First-principles data

Formula & Symmetry & System & Theory & Surface energy σ [J/m^2] \\
\hline
Cr5B3 & I4/mcm & (105) surface, no spin & r²SCAN & 3.88 \\